{"compound": "MnTiF6", "space_group": "Fm-3m", "system": "-1% biaxial strain in the (111) plane", "method": "DD-r²SCANH", "largest local spin magnetic moment μ_spin [Bohr magnetons]": 4.680}
{"compound": "hexagonal PdSrAs", "space_group": "P-6m2", "system": "constrained to the BaPdAs lattice", "method": "AM05", "DOS within ~0.2 eV of EF [states/eV per atom]": 0.507, "mean carrier speed at the Fermi energy [10⁵ m/s]": 5.746}
{"compound": "FeNiAl2", "space_group": "P4/mmm", "method": "PBEsol+DMFT", "max. long-lived d moment (PM state) [Bohr magnetons]": 0.252, "maximum instantaneous local moment of a d shell [Bohr magnetons]": 1.617, "mass enhancement m*/m": 1.352}
{"compound": "orthorhombic C6H10N2O4", "space_group": "Ibam", "system": "external pressure of 3 GPa", "method": "r²SCANh", "calculated bandgap [eV]": 2.14}